DFT results

CaO2 (Cmcm, #63) was studied in LDA+SOC, where its computed bandgap equals 2.38 eV.
Within MACE-MPA-0 (machine-learned potential), Cs3SbTe3 (R3m, #160) is found to have a formation energy from the elements of -0.82 eV atom⁻¹.
Within B3LYP, Zn3SSe2 (I-4m2, #119) (ε_biax = +0.8% in the (001) plane) is found to have a computed bandgap of 2.87 eV.
Within PBEsol, In2O3 (Pbcn, #60) (ε_biax = -1.5% in the (010) plane) is found to have a softest optical mode frequency at q = 0 (negative if unstable) of 93.62 cm⁻¹.
AgCuHgSnTe4 (I-4, #82) (at 4 GPa) was studied in PET-OMAD-S (machine-learned potential) (remark: without LO-TO splitting), where its ω_max(Γ) equals 211 cm⁻¹.
Within r²SCAN, TiMoN2 (I41/amd, #141) is found to have a crystallographic density Dx of 7.298 g cm⁻³, an average nearest-neighbor distance ⟨dNN⟩ of 2.101 angstrom, a unit-cell parameter a of 4.287 angstrom, a c of 8.511 angstrom and an average nearest-neighbor distance at the 6-coordinate Mo site of 2.152 angstrom.
Within LDA, Cs2YbCl4 (I4/mmm) (-0.75% biaxial strain in the (001) plane) (remark: without LO-TO splitting) is found to have an ω_max(Γ) of 290 cm⁻¹.
Within r²SCAN, Cd5S3Se2 (I-4m2) (remark: doubtful) is found to have a ⟨ε∞⟩ of 5.912 and a static refractive index n(0) averaged over directions of 2.432.